Calculated properties

Formula; Case; Method; Remark; ⁷¹Ga QCC (C_Q) [MHz]; Quadrupole asymmetry parameter η
InGaZnO4 in a low-density amorphous state at 5.24 g/cm³; Ga atom (bonded to 4 O at 1.83 to 1.88 Å), undefected host, quenched structure no. 5; r2SCAN; "such values missed their lab check; a learned potential made the glass"; -21.6; 0.47